Simulation summary

- aqueous conversion of [Fe(C6H15NO3)(H2O)5]³⁺ (octahedral, sextet, ligand bound by 1 alcohol O, protonated at alcohol O ×2 and amine N) to [Fe(C6H16NO3)(OH)(H2O)4]³⁺ (octahedral, sextet, ligand bound by 1 alcohol OH, protonated at alcohol O ×2, amine N and coordinated alcohol O), balanced by liquid water; ligand, in any protonation state: triethanolamine: r2SCAN-D4/SMD//B3LYP-D4 with no outer waters (remark: not checked against measurements) standard Gibbs energy change at 25 °C 22.6 kJ/mol
- the aqueous conversion of [Y(C6H4O2)(OH)(H2O)5] (dodecahedral, singlet, ligand bound by 2 phenolic O) to [Y(C6H4O2)(OH)(H2O)4] (pentagonal bipyramidal, singlet, ligand bound by 2 phenolic O), balanced by liquid water; ligand, in any protonation state: catecholate: ωB97M-V/SMD//B3LYP-D4 with no outer waters (remark: not checked against measurements) standard Gibbs energy change at 25 °C -15.6 kJ/mol